Calculated properties

At the rev-vdW-DF2 level, S-substituted tetragonal MoSi2(110) (one Mo site, 0.1 Å below the Mo/Si-terminated surface) (off-site relaxation of S) (remark: metastable, as the impurity lies over 1 eV lower away from the site) shows a height of the sulfur atom over the uppermost atoms of the pristine surface of 1.28 Å, an off-center displacement of S of 1.80 Å, a r(S–nearest Si) of 2.19 Å, a Bader charge on S of -1.14 e and a maximum host-atom displacement of 0.37 Å. At the rev-vdW-DF2 level, subsurface S_i in Ru(10-11) (1.5 sulfur atoms per nm², in the most stable of the sites lying 2.15 to 4.3 Å under the surface) (remark: a host atom moved far off its site) shows a height of the sulfur atom over the uppermost atoms of the pristine surface of -3.01 Å, a r(S–nearest Ru) of 2.21 Å and a Bader charge on S of -0.45 e. According to rev-vdW-DF2, one S atom filling a single Ti vacancy 5.1 Å beneath the Si/Ti-terminated (0001) facet of Ti5Si3 (off-site relaxation of S) has a height of the sulfur atom over the uppermost atoms of the pristine surface of -3.92 Å, an off-center displacement of S of 2.02 Å, a r(S–nearest Ti) of 2.35 Å, a Bader charge on S of -1.26 e and a maximum host-atom displacement of 0.27 Å. According to rev-vdW-DF2, S_Ti defect at a depth of 4.6 Å in Si/Ti-terminated C54-TiSi2(131) (S relaxes to an off-site position, axes chosen so that a < b < c) has a height of the sulfur atom over the uppermost atoms of the pristine surface of -4.31 Å, an off-center displacement of S of 0.95 Å, a r(S–nearest Si) of 2.18 Å, a Bader charge on S of -1.30 e and a maximum host-atom displacement of 0.39 Å. At the rev-vdW-DF2 level, one S atom filling a single Ru vacancy 4.2 Å beneath the Al/Ru-terminated (110) facet of RuAl shows a height of the sulfur atom over the uppermost atoms of the pristine surface of -3.69 Å, an off-center displacement of S of 0.66 Å, a r(S–nearest Al) of 2.35 Å, a r(S–nearest Ru) of 2.52 Å, a Bader charge on S of -1.10 e and a maximum host-atom displacement of 0.43 Å. At the rev-vdW-DF2 level, S in place of one Co atom 0.2 Å below the Al/Co-terminated CoAl(110) surface (S relaxes off the site) shows a height of the sulfur atom over the uppermost atoms of the pristine surface of 1.34 Å, an off-center displacement of S of 2.06 Å, a r(S–nearest Co) of 2.19 Å, a r(S–nearest Al) of 2.40 Å, a Bader charge on S of -1.14 e and a maximum host-atom displacement of 0.13 Å.